Calculated properties

At the r2SCAN ΔSCF on HSE06 geometries level, a Si atom (bonded to 1 F at 1.58 Å and 3 O at 1.60 to 1.62 Å; bonded to the added F; 2.5 Å into the amorphous SiO2 from the interface) at an O vacancy with added 2 F (charge 0; 0.4 Å into the amorphous SiO2 from the interface) in a stack of SiO₂/Si(001) (model 2) (remark: atoms' shifts narrowly missed their lab check; one small model of the interface; the frozen core made Si's shifts 12% too large in test molecules; includes this model's interface dipole) shows a ΔBE(Si 2p) vs. the interior mean of defect-free Si of 4.32 eV.
According to rev-vdW-DF2, the (011) surface of TiSi (space group Pnma) (outer planes as cut: Si2/Ti2/Ti2/Si2 at depths of 0.0/0.8/1.5/2.3 Å, axes: 6.5 × 3.6 × 5.0 Å) (remark: not checked against measurements) has a surface energy of 2.3 J/m^2.
According to LC-ωPBE-D3(BJ)/SMD//B3LYP-D4, V–O bond cleavage in VO(OH)₂-OVO(OH)₂ (a cluster model of V₂O₅) by HF₂⁻ in aqueous solution (with 3 more explicit water molecules and 1 mol dm⁻³ etchant, entering group attaches to the metal first, not the most favourable route found) (remark: this method missed its lab check; the metal has fewer neighbors than in many solids, so may react far more easily than its film; the metal may hold too few waters; ωB97M-V's barriers on metals are below measured ones; forms with a further bridge, which can be much lower, were left out) has a Gibbs energy of activation at 25 °C taken as the largest increase from the reactants or any preceding minimum of 47.8 kJ mol⁻¹.
At the PBEsol + Boltzmann transport with a constant mean free path level, Au4Al (space group P213) (r2SCAN structure) (remark: not checked against measurements) shows an orbital MR (B ⊥ I, Bλ = 100 T nm, three-axis average) of 3.8 %, an orbital MR (B ⊥ I, Bλ = 1000 T nm, three-axis average) of 98 %, an orbital LMR at B × MFP = 100 T nm (mean of three axes) of 1.9 % and an orbital LMR at B × MFP = 1000 T nm (mean of three axes) of 26 %.